Simulation summary

Rh2ZnGe (space group Fm-3m, #225), neutral Ge vacancy (V_Ge), 32-atom simulation cell by r2SCAN+SOC -> density of states within about 0.4 eV of the Fermi level 0.238 states/eV per atom
Ta2WCo5 (space group Pmmm, #47) by MS-B86bl -> density of states within about 0.4 eV of the Fermi level 0.877 states/eV per atom
CrFe2Pd8 (space group C2/m, #12), (100) surface plane, film thickness 13.2 Å by rMS-RPBEl (remark: not the ground state) -> net moment 1.11 μB/atom
NbSe2 (space group P-6m2, #187), Ir at the Nb position (Ir_Nb) (site 1 of 3), 1/12 substitution by rVV10 -> substitution energy 1.55 eV
Ge7S2Se4Te (space group R3m, #160), Cl at the Te position (Cl_Te), 1/4 substitution by r²SCAN -> lattice constant a 3.884 Å, lattice constant c 75.84 Å, mean distance from the doped site to its 6 nearest neighbours 3.139 Å, change in volume per atom 0.263 %
SrTaIr (space group P4/nmm, #129), (100) surface plane, film thickness 9.0 Å by vdW-DF2 -> calculated band gap 0.00 eV
MgTl2SiTeSe3 (space group Cm, #8) by r²SCAN -> volume 28.7 Å³/atom
Y2Pt4InGa3 (space group P-4m2, #115), neutral In on the Pt site (In_Pt) (site 2 of 3), 30-atom simulation cell by GGA-PBEsol -> density of states within about 0.4 eV of the Fermi level 0.527 states/eV per atom